Simulation summary

r2SCAN run on Na2Zn3O4 (C2/c, No. 15) finished: mean atomic volume = 12.2 A^3/atom
r2SCAN run on Ba2HfTaO6 (P4/mmm) finished: mean atomic volume = 14.1 A^3/atom
r2SCAN+rVV10 run on Ba3AsCl3 (Pm-3m, No. 221) finished: mean atomic volume = 37.8 A^3/atom
r2SCAN run on Ba4IrO7 (C2, No. 5) finished: mean atomic volume = 17.1 A^3/atom
r2SCAN+rVV10 run on Be2SnSiAs4 (Pc) finished: mean atomic volume = 20.3 A^3/atom
r2SCAN run on BaSrSmGaS5 (Ima2) finished: mean atomic volume = 24.1 A^3/atom
r2SCAN run on HfTi7 (P-6m2, No. 187) finished: mean atomic volume = 17.9 A^3/atom
HSE06 run on ZnBe8(SeO5)(SeO4)8 (P1) finished: mean atomic volume = 13.9 A^3/atom